First-principles data

r²SCAN run on NaIr5Zn2Al2As in P4/nmm finished: modulus of rigidity (G) = 66 GPa, elastic modulus (E) = 168 GPa
r²SCAN run on MnThAsN in P4/nmm finished: modulus of rigidity (G) = 47 GPa, elastic modulus (E) = 118 GPa
r²SCAN run on La5NiBi3 in P-62m finished: modulus of rigidity (G) = 20 GPa, elastic modulus (E) = 53 GPa
PBEsol run on SrLaAlGeO6 in P4mm finished: modulus of rigidity (G) = 127 GPa, elastic modulus (E) = 311 GPa
r²SCAN run on Al7CuZr4 in R-3m finished: modulus of rigidity (G) = 103 GPa, elastic modulus (E) = 242 GPa
r2SCAN+rVV10 run on Zn2Mo2C in P-3m1 finished: modulus of rigidity (G) = 85 GPa, elastic modulus (E) = 217 GPa
PBEsol run on Ca2La2AlSi3 in Imm2 finished: modulus of rigidity (G) = 39 GPa, elastic modulus (E) = 96 GPa
r²SCAN run on Ta3CoSe6 in P6322 finished: modulus of rigidity (G) = 55 GPa, elastic modulus (E) = 134 GPa
r²SCAN run on PtNi6 in C2/m finished: modulus of rigidity (G) = 97 GPa, elastic modulus (E) = 253 GPa
r2SCAN+rVV10 run on CsCl-type RhMg finished: modulus of rigidity (G) = 68 GPa, elastic modulus (E) = 175 GPa
r²SCAN run on Sn3CaF12 in P1 finished: modulus of rigidity (G) = 10 GPa, elastic modulus (E) = 20 GPa
r²SCAN run on Al3ZrY5Si6 in Imm2 finished: modulus of rigidity (G) = 71 GPa, elastic modulus (E) = 172 GPa
r2SCAN+rVV10 run on SiTeS in I212121 finished: modulus of rigidity (G) = 18 GPa, elastic modulus (E) = 44 GPa
r²SCAN run on AlIn2Pt2 in P-3m1 finished: modulus of rigidity (G) = 56 GPa, elastic modulus (E) = 150 GPa
r²SCAN run on Zr3O3N2 in P-1 finished: modulus of rigidity (G) = 67 GPa, elastic modulus (E) = 174 GPa
r²SCAN run on V7Te in F4132 finished: modulus of rigidity (G) = 91 GPa, elastic modulus (E) = 234 GPa